| Formula | Method | Remark | Molybdenum vacancy formation energy [eV] | SIA formation energy of Mo [eV] |
|---|---|---|---|---|
| Mo self-diffusion along the Σ3 (111)[1-10] symmetric tilt grain boundary in bcc Mo | DFT-PBEsol | the same calculation in r2SCAN missed its lab check | 0.93 | 1.07 |